DD-r2SCANH with spin-orbit coupling run on orthorhombic Al5Sb3Te3 in Pmm2 finished: difference between the lowest direct and fundamental band gaps (E_dir − E_g) in DD-r2SCANH = 0.10 eV
DD-r2SCANH with spin-orbit coupling run on HfZr3O8 in P-1 finished: difference between the lowest direct and fundamental band gaps (E_dir − E_g) in DD-r2SCANH = 0.06 eV
DD-r2SCANH with spin-orbit coupling run on K3YF6 in P21/c finished: difference between the lowest direct and fundamental band gaps (E_dir − E_g) in DD-r2SCANH = 0.10 eV
DD-r2SCANH with spin-orbit coupling run on monoclinic CuGaTeS in Cc finished: difference between the lowest direct and fundamental band gaps (E_dir − E_g) in DD-r2SCANH = 0.00 eV
DD-r2SCANH with spin-orbit coupling run on Cu2MgSiSeS3 in Cm finished: difference between the lowest direct and fundamental band gaps (E_dir − E_g) in DD-r2SCANH = 0.00 eV
DD-r2SCANH with spin-orbit coupling run on tetragonal Ag2CdSiTe4 in I-4 finished: difference between the lowest direct and fundamental band gaps (E_dir − E_g) in DD-r2SCANH = 0.00 eV
DD-r2SCANH with spin-orbit coupling run on CdAlAsSe in R3m finished: difference between the lowest direct and fundamental band gaps (E_dir − E_g) in DD-r2SCANH = 0.00 eV
DD-r2SCANH with spin-orbit coupling run on orthorhombic calcium arsenide (Ca3As4) in Fdd2 finished: difference between the lowest direct and fundamental band gaps (E_dir − E_g) in DD-r2SCANH = 0.29 eV
DD-r2SCANH with spin-orbit coupling run on orthorhombic barium cadmium phosphide (Ba2CdP2) in Cmc21 finished: difference between the lowest direct and fundamental band gaps (E_dir − E_g) in DD-r2SCANH = 0.00 eV
DD-r2SCANH with spin-orbit coupling run on chalcopyrite-type zinc germanium phosphide finished: difference between the lowest direct and fundamental band gaps (E_dir − E_g) in DD-r2SCANH = 0.18 eV
DD-r2SCANH with spin-orbit coupling run on CuIn5S8 thiospinel finished: difference between the lowest direct and fundamental band gaps (E_dir − E_g) in DD-r2SCANH = 0.07 eV
DD-r2SCANH with spin-orbit coupling run on orthorhombic copper magnesium indium sulfide (Cu2MgIn2S5) in C2221 finished: difference between the lowest direct and fundamental band gaps (E_dir − E_g) in DD-r2SCANH = 0.00 eV
DD-r2SCANH run on rhombohedral lithium terbium sulfide (LiTbS2) in R-3m (remark: 4f levels left out) finished: difference between the lowest direct and fundamental band gaps (E_dir − E_g) in DD-r2SCANH = 1.10 eV
DD-r2SCANH with spin-orbit coupling run on rhombohedral Bi2SeS2 in R-3m finished: difference between the lowest direct and fundamental band gaps (E_dir − E_g) in DD-r2SCANH = 0.00 eV
DD-r2SCANH with spin-orbit coupling run on Ba2Sn3O8 in C2/m finished: difference between the lowest direct and fundamental band gaps (E_dir − E_g) in DD-r2SCANH = 0.53 eV
DD-r2SCANH with spin-orbit coupling run on Rb3YF6 in I4/mmm finished: difference between the lowest direct and fundamental band gaps (E_dir − E_g) in DD-r2SCANH = 0.00 eV